Relaxed structures from a DFT study of Si in place of Hf paired with a vacancy of O at the 180° domain wall on (100) in polar orthorhombic (Pca21) HfO2

They can include metastable forms and reference structures, such as a clean host or a free molecule. Learned potentials proposed many of the starting structures, and made any amorphous part.

The defect with the wall at one place (Hf63O127Si), relaxed in r2SCAN+rVV10:
191
Lattice="5.0433 5.0175 0 -5.0433 5.0175 0 -0.0796 -0.0986 41.7542" pbc="T T T"
Hf 0.094 4.92 0.165
Hf 0.094 9.937 0.165
O -2.792 5.775 0.608
O 2.251 5.775 0.608
O -1.242 3.407 1.256
O -1.242 8.425 1.256
O 1.279 3.593 1.362
O 1.279 8.61 1.362
O -0.472 0.79 1.944
O -0.472 5.808 1.944
Hf -2.408 4.895 2.434
Hf 2.635 4.895 2.434
Hf 0.066 2.57 2.775
Hf 0.066 7.587 2.775
O -3.084 6.632 3.245
O 1.959 6.632 3.245
O -1.171 3.954 3.852
O 3.872 3.954 3.852
O -3.701 3.937 3.982
O 1.343 3.937 3.982
O -0.598 1.599 4.53
O -0.598 6.617 4.53
Hf -2.44 2.58 5.041
Hf -2.44 7.598 5.041
Hf 0.083 4.905 5.388
Hf 0.083 9.923 5.389
O -3.123 5.891 5.89
O 1.92 5.891 5.89
O -1.183 3.542 6.448
O -1.183 8.56 6.449
O 1.341 3.547 6.605
O 1.341 8.565 6.605
O -0.603 0.879 7.145
O -0.603 5.896 7.145
Hf -2.443 4.925 7.66
Hf 2.6 4.924 7.66
Hf 0.075 2.591 8.004
Hf 0.075 7.608 8.004
O -3.128 6.634 8.516
O 1.915 6.633 8.516
O -1.184 3.969 9.06
O 3.859 3.969 9.061
O -3.708 3.967 9.222
O 1.335 3.968 9.221
O -0.613 1.622 9.763
O -0.612 6.641 9.764
Hf -2.447 2.606 10.278
Hf 2.596 2.606 10.279
Hf -4.969 4.935 10.622
Hf 0.074 4.936 10.622
O -3.136 5.92 11.135
O 1.907 5.92 11.135
O -1.19 3.575 11.677
O -1.189 8.591 11.682
O 1.335 3.572 11.836
O 1.333 8.591 11.841
O -0.611 0.907 12.38
O -0.61 5.926 12.385
Hf -2.453 4.952 12.897
Hf 2.591 4.952 12.896
Hf 0.069 2.619 13.236
Hf 0.071 7.637 13.244
O -3.134 6.662 13.755
O 1.91 6.662 13.753
O -1.191 3.996 14.291
O 3.852 3.998 14.306
O 1.326 4 14.443
O -3.711 3.995 14.457
O -0.613 1.653 14.995
O -0.612 6.676 15.014
Hf -2.449 2.632 15.514
Hf 2.584 2.634 15.513
Hf 0.067 4.96 15.849
Hf -4.976 4.965 15.863
O -3.132 5.944 16.375
O 1.903 5.938 16.362
O -1.193 3.607 16.906
O 1.329 3.59 17.033
O -1.21 8.615 16.95
O 1.329 8.627 17.071
O -0.605 0.916 17.599
O -0.594 5.934 17.651
Hf -2.456 4.975 18.146
Hf 2.562 4.981 18.131
Hf 0.073 2.652 18.451
Hf 0.072 7.673 18.456
O 1.951 6.772 18.889
O -3.036 6.727 18.985
O -1.269 3.9 19.53
O 1.267 4.046 19.599
O 3.852 4.076 19.647
O -3.831 4.204 19.72
O -0.53 1.548 20.143
O -0.313 6.79 20.267
Si -0.018 0.044 20.694
Hf -2.569 2.523 20.747
Hf -2.37 7.617 20.768
Hf -0.012 4.935 21.051
O 2.154 5.678 21.416
O -2.168 5.749 21.531
O 1.198 3.194 22.137
O -1.26 3.461 22.149
O 1.319 8.161 22.312
O -1.362 8.531 22.337
O 0.238 5.592 22.978
Hf -2.573 4.712 23.225
Hf 2.345 4.792 23.271
Hf -0.095 2.537 23.647
Hf -0.139 7.501 23.627
O 3.157 6.471 24.047
O -2.095 6.491 24.139
O -3.898 3.924 24.705
O 1.157 3.858 24.727
O -1.344 3.802 24.795
O 3.67 3.785 24.897
O 0.536 1.47 25.297
O 0.601 6.535 25.403
Hf 2.402 2.444 25.889
Hf 2.406 7.487 25.881
Hf -0.113 9.799 26.232
Hf -0.094 4.821 26.251
O 3.084 5.791 26.734
O -1.924 5.772 26.752
O 1.146 3.431 27.296
O 1.163 8.44 27.3
O -1.367 3.434 27.437
O -1.368 8.463 27.479
O 0.593 0.784 27.966
O 0.573 5.782 28.003
Hf -2.626 4.807 28.507
Hf 2.415 4.811 28.512
Hf -0.105 2.479 28.847
Hf -0.109 7.499 28.858
O -1.945 6.517 29.371
O 3.102 6.519 29.364
O -3.895 3.861 29.908
O 1.151 3.856 29.907
O -1.368 3.854 30.066
O 3.673 3.853 30.081
O 0.577 1.507 30.606
O 0.582 6.526 30.616
Hf -2.632 2.494 31.127
Hf 2.409 2.492 31.128
Hf -0.112 4.824 31.47
Hf -0.112 9.842 31.472
O -1.945 5.806 31.986
O 3.098 5.81 31.987
O 1.148 3.462 32.526
O 1.15 8.479 32.526
O -1.374 3.46 32.687
O -1.375 8.479 32.692
O 0.571 0.798 33.231
O 0.568 5.813 33.233
Hf -2.634 4.838 33.746
Hf 2.408 4.839 33.746
Hf -0.116 2.505 34.09
Hf -0.117 7.522 34.09
O -1.957 6.55 34.605
O 3.087 6.551 34.604
O -3.901 3.882 35.144
O 1.142 3.882 35.144
O -1.377 3.887 35.301
O 3.666 3.887 35.302
O 0.562 1.539 35.859
O 0.563 6.556 35.859
Hf -2.644 2.524 36.361
Hf 2.4 2.524 36.362
Hf -0.121 4.849 36.709
Hf -0.121 9.867 36.709
O -1.963 5.83 37.219
O 3.08 5.83 37.219
O 1.139 3.493 37.767
O 1.139 8.51 37.767
O -1.39 3.476 37.898
O -1.39 8.493 37.898
O 0.523 0.798 38.504
O 0.522 5.815 38.504
Hf -2.628 4.86 38.975
Hf 2.416 4.86 38.975
Hf -0.154 2.535 39.316
Hf -0.154 7.553 39.316
O -2.09 6.639 39.806
O 2.953 6.639 39.806
O -3.841 3.837 40.388
O 1.203 3.837 40.388
O -1.319 4.023 40.493
O 3.724 4.023 40.493
O 0.23 1.655 41.141
O 0.23 6.672 41.141
Hf -2.656 2.51 41.585
Hf 2.387 2.51 41.585

The defect with the wall at one place (Hf63O127Si), relaxed in r2SCAN+rVV10:
191
Lattice="5.0433 5.0175 0 -5.0433 5.0175 0 -0.0796 -0.0986 41.7542" pbc="T T T"
Hf -4.948 4.924 0.163
Hf 0.095 4.924 0.163
O -2.796 5.776 0.603
O 2.247 5.776 0.603
O -1.244 3.407 1.251
O -1.244 8.425 1.251
O 1.276 3.593 1.357
O 1.276 8.611 1.357
O -0.477 0.79 1.938
O -0.477 5.808 1.938
Hf -2.411 4.892 2.432
Hf 2.632 4.892 2.432
Hf 0.062 2.568 2.772
Hf 0.062 7.586 2.773
O -3.09 6.629 3.238
O 1.954 6.629 3.238
O -1.177 3.949 3.846
O 3.867 3.949 3.846
O -3.706 3.932 3.977
O 1.338 3.932 3.977
O -0.604 1.593 4.522
O -0.604 6.611 4.522
Hf -2.447 2.573 5.037
Hf -2.447 7.59 5.037
Hf 0.075 4.899 5.385
Hf 0.076 9.916 5.385
O -3.13 5.882 5.882
O 1.912 5.882 5.882
O -1.191 3.532 6.441
O -1.191 8.55 6.44
O 1.332 3.538 6.598
O 1.332 8.556 6.599
O -0.614 0.869 7.136
O -0.614 5.886 7.136
Hf -2.452 4.912 7.657
Hf 2.591 4.912 7.656
Hf 0.065 2.579 7.999
Hf 0.065 7.596 7.999
O -3.142 6.618 8.508
O 1.903 6.619 8.508
O -1.196 3.954 9.052
O 3.848 3.954 9.05
O -3.719 3.95 9.219
O 1.324 3.952 9.216
O -0.628 1.605 9.752
O -0.627 6.622 9.752
Hf -2.459 2.587 10.275
Hf 2.584 2.588 10.274
Hf -4.982 4.92 10.617
Hf 0.06 4.919 10.615
O -3.15 5.903 11.128
O 1.886 5.906 11.128
O -1.204 3.556 11.668
O -1.201 8.573 11.662
O 1.319 3.554 11.835
O 1.32 8.578 11.845
O -0.634 0.894 12.366
O -0.636 5.907 12.37
Hf -2.466 4.931 12.895
Hf 2.577 4.931 12.892
Hf 0.05 2.597 13.232
Hf 0.057 7.609 13.236
O -3.171 6.627 13.749
O 1.893 6.637 13.75
O -1.209 3.967 14.284
O 3.84 3.967 14.265
O -3.729 3.955 14.48
O 1.31 3.975 14.451
O -0.648 1.621 14.993
O -0.648 6.63 14.984
Hf -2.465 2.606 15.524
Hf 2.572 2.606 15.506
Hf 0.04 4.936 15.85
Hf -4.985 4.942 15.854
O -3.151 5.914 16.371
O 1.844 5.944 16.371
O -1.214 3.586 16.907
O -1.206 8.605 16.85
O 1.306 3.559 17.051
O 1.312 8.622 17.15
O -0.663 0.916 17.603
O -0.641 5.921 17.639
Hf 2.551 4.949 18.114
Hf -2.461 4.958 18.158
Hf 0.062 2.59 18.456
Hf 0.036 7.644 18.496
O -3.127 6.676 18.943
O 1.929 6.708 19.015
O 3.723 3.86 19.381
O -1.281 3.857 19.552
O 1.255 4.038 19.628
O -3.892 4.122 19.913
O -0.367 1.515 20.277
O -0.552 6.636 20.263
Hf 2.642 2.69 20.667
Hf -2.543 2.551 20.803
Hf 0.007 4.865 21.084
Si -4.518 5.36 21.095
O -2.882 5.813 21.431
O 1.937 5.777 21.635
O -1.22 3.48 22.139
O 1.224 3.385 22.162
O -1.315 8.464 22.271
O 1.405 8.278 22.399
O -0.516 5.761 22.937
Hf 2.532 4.71 23.291
Hf -2.495 4.835 23.32
Hf -0.028 7.602 23.593
Hf 0.036 2.448 23.666
O -2.87 6.674 24.028
O 3.202 6.465 24.064
O 1.196 4 24.718
O -1.288 3.827 24.794
O -3.823 4.052 24.788
O -1.308 8.699 24.876
O 0.637 6.573 25.312
O 0.305 1.66 25.577
Hf -2.563 2.498 25.865
Hf 2.307 2.487 25.934
Hf -0.061 4.872 26.227
Hf -0.116 9.83 26.275
O -1.929 5.817 26.651
O 3.023 5.77 26.736
O 1.154 3.481 27.328
O 1.181 8.444 27.314
O -1.351 3.482 27.435
O -1.363 8.504 27.488
O 0.604 0.784 28.012
O 0.55 5.816 27.995
Hf -2.613 4.824 28.503
Hf 2.413 4.847 28.53
Hf -0.103 2.508 28.857
Hf -0.096 7.536 28.857
O -1.95 6.548 29.347
O 3.106 6.559 29.36
O -3.873 3.894 29.916
O 1.153 3.883 29.917
O -1.359 3.882 30.066
O 3.682 3.879 30.085
O 0.575 1.541 30.617
O 0.59 6.553 30.611
Hf -2.623 2.522 31.133
Hf 2.416 2.513 31.128
Hf -0.102 4.85 31.474
Hf -0.103 9.867 31.477
O -1.941 5.827 31.98
O 3.102 5.831 31.984
O 1.158 3.482 32.527
O 1.157 8.499 32.529
O -1.366 3.484 32.686
O -1.367 8.5 32.691
O 0.578 0.817 33.234
O 0.575 5.834 33.232
Hf -2.628 4.857 33.749
Hf 2.415 4.856 33.747
Hf -0.11 2.525 34.092
Hf -0.111 7.542 34.092
O -1.951 6.569 34.601
O 3.093 6.57 34.601
O -3.895 3.9 35.143
O 1.148 3.9 35.143
O -1.371 3.904 35.299
O 3.672 3.903 35.301
O 0.567 1.555 35.857
O 0.567 6.572 35.857
Hf -2.638 2.538 36.362
Hf 2.405 2.538 36.363
Hf -0.116 4.864 36.71
Hf -0.116 9.882 36.711
O -1.96 5.842 37.216
O 3.083 5.842 37.217
O 1.143 3.504 37.764
O 1.143 8.521 37.764
O -1.386 3.488 37.894
O -1.386 8.506 37.895
O 0.526 0.808 38.501
O 0.526 5.825 38.501
Hf -2.625 4.868 38.975
Hf 2.418 4.868 38.975
Hf -0.153 2.544 39.316
Hf -0.153 7.562 39.316
O -2.088 6.647 39.802
O 2.955 6.648 39.802
O -3.839 3.842 40.383
O 1.205 3.842 40.383
O -1.318 4.03 40.489
O 3.725 4.03 40.489
O 0.23 1.659 41.137
O 0.23 6.677 41.137
Hf -2.658 2.512 41.585
Hf 2.385 2.511 41.584

The defect with the wall at one place (Hf63O127Si), relaxed in r2SCAN+rVV10:
191
Lattice="5.0433 5.0175 0 -5.0433 5.0175 0 -0.0796 -0.0986 41.7542" pbc="T T T"
Hf 0.094 4.92 0.162
Hf 0.094 9.938 0.162
O -2.796 5.773 0.604
O 2.247 5.773 0.604
O -1.243 3.404 1.25
O -1.243 8.422 1.25
O 1.277 3.59 1.357
O 1.277 8.608 1.357
O -0.476 0.787 1.938
O -0.476 5.805 1.938
Hf -2.409 4.889 2.431
Hf 2.634 4.889 2.431
Hf 0.065 2.565 2.772
Hf 0.065 7.582 2.772
O -3.087 6.626 3.239
O 1.956 6.626 3.239
O -1.173 3.946 3.846
O 3.87 3.946 3.846
O -3.702 3.929 3.977
O 1.341 3.929 3.977
O -0.6 1.59 4.523
O -0.6 6.608 4.523
Hf -2.442 2.57 5.037
Hf -2.442 7.588 5.037
Hf 0.081 4.896 5.385
Hf 0.081 9.914 5.385
O -3.124 5.879 5.883
O 1.918 5.879 5.883
O -1.184 3.529 6.441
O -1.184 8.547 6.441
O 1.339 3.535 6.599
O 1.339 8.553 6.6
O -0.606 0.866 7.137
O -0.606 5.883 7.138
Hf -2.445 4.909 7.657
Hf 2.599 4.909 7.656
Hf 0.074 2.575 8
Hf 0.074 7.593 8
O -3.133 6.615 8.509
O 1.912 6.616 8.509
O -1.186 3.951 9.053
O 3.858 3.951 9.051
O -3.709 3.947 9.22
O 1.334 3.949 9.217
O -0.617 1.602 9.754
O -0.616 6.619 9.753
Hf -2.448 2.585 10.276
Hf 2.595 2.586 10.275
Hf -4.97 4.917 10.617
Hf 0.071 4.916 10.616
O -3.138 5.9 11.13
O 1.899 5.903 11.13
O -1.191 3.553 11.669
O -1.189 8.57 11.663
O 1.332 3.552 11.837
O 1.333 8.575 11.844
O -0.62 0.89 12.369
O -0.621 5.904 12.371
Hf -2.452 4.928 12.896
Hf 2.591 4.928 12.893
Hf 0.065 2.594 13.233
Hf 0.072 7.605 13.236
O -3.154 6.625 13.751
O 1.908 6.634 13.753
O -1.193 3.965 14.287
O 3.856 3.964 14.267
O -3.712 3.955 14.476
O 1.327 3.971 14.453
O -0.631 1.62 14.994
O -0.63 6.628 14.987
Hf -2.449 2.604 15.526
Hf 2.59 2.604 15.507
Hf -4.969 4.94 15.851
Hf 0.06 4.932 15.853
O -3.137 5.915 16.374
O 1.868 5.938 16.373
O -1.194 3.579 16.912
O -1.189 8.605 16.854
O 1.33 3.562 17.06
O 1.328 8.618 17.135
O -0.639 0.911 17.606
O -0.624 5.92 17.631
Hf 2.575 4.953 18.124
Hf -2.447 4.956 18.155
Hf 0.092 2.583 18.463
Hf 0.051 7.644 18.481
O -3.095 6.668 18.953
O 1.942 6.724 19.003
O 3.749 3.855 19.392
O -1.256 3.871 19.564
O 1.288 4.018 19.644
O -3.878 4.148 19.882
O -0.552 6.604 20.241
O -0.35 1.522 20.263
Hf 2.687 2.674 20.69
Hf -2.531 2.586 20.795
Hf 0.052 4.872 21.075
Si -4.563 5.331 21.089
O -2.985 5.858 21.523
O 1.976 5.813 21.575
O -1.16 3.406 22.16
O 1.315 3.482 22.223
O -1.254 8.315 22.297
O 1.408 8.461 22.334
O -0.526 5.738 22.9
Hf 2.619 4.75 23.269
Hf -2.422 4.817 23.359
Hf 0.109 7.536 23.639
Hf 0.122 2.548 23.682
O 2.084 6.538 24.14
O -3.097 6.559 24.155
O -1.161 3.858 24.759
O 1.341 3.882 24.798
O 3.89 3.906 24.755
O -3.677 3.87 24.867
O -0.466 1.532 25.417
O -0.458 6.609 25.511
Hf -2.428 2.462 25.913
Hf -2.409 7.511 25.928
Hf -4.904 4.792 26.263
Hf 0.128 4.827 26.267
O 2.231 5.65 26.658
O -2.765 5.674 26.657
O 1.258 3.252 27.379
O -1.258 3.569 27.39
O 1.26 8.269 27.406
O -1.265 8.605 27.407
O 0.261 0.664 28.12
O 0.24 5.664 28.145
Hf -2.645 4.809 28.532
Hf 2.384 4.813 28.541
Hf -0.101 2.495 28.863
Hf -0.104 7.514 28.873
O -2.066 6.596 29.296
O 2.982 6.592 29.29
O -3.882 3.913 29.954
O 1.16 3.905 29.951
O -1.361 3.858 30.064
O 3.682 3.858 30.069
O 0.529 1.564 30.643
O 0.536 6.581 30.645
Hf -2.642 2.519 31.132
Hf 2.399 2.515 31.133
Hf -0.115 4.841 31.477
Hf -0.114 9.86 31.477
O -1.97 5.812 31.96
O 3.071 5.814 31.959
O 1.147 3.474 32.541
O 1.149 8.49 32.542
O -1.376 3.479 32.684
O -1.376 8.497 32.686
O 0.557 0.806 33.238
O 0.555 5.823 33.238
Hf -2.639 4.852 33.746
Hf 2.404 4.853 33.745
Hf -0.118 2.522 34.092
Hf -0.118 7.54 34.092
O -1.965 6.568 34.593
O 3.078 6.568 34.593
O -3.901 3.899 35.148
O 1.142 3.899 35.147
O -1.378 3.9 35.297
O 3.665 3.9 35.297
O 0.557 1.554 35.858
O 0.557 6.571 35.858
Hf -2.645 2.535 36.361
Hf 2.399 2.535 36.361
Hf -0.121 4.86 36.71
Hf -0.121 9.878 36.71
O -1.967 5.838 37.213
O 3.076 5.838 37.213
O 1.139 3.5 37.765
O 1.139 8.517 37.765
O -1.39 3.484 37.893
O -1.39 8.502 37.893
O 0.521 0.803 38.501
O 0.521 5.821 38.501
Hf -2.628 4.864 38.974
Hf 2.415 4.864 38.974
Hf -0.155 2.541 39.315
Hf -0.155 7.558 39.315
O -2.091 6.644 39.8
O 2.952 6.644 39.8
O -3.84 3.838 40.384
O 1.203 3.838 40.384
O -1.32 4.027 40.488
O 3.724 4.027 40.488
O 0.228 1.656 41.136
O 0.228 6.673 41.136
Hf -2.658 2.509 41.584
Hf 2.385 2.509 41.584
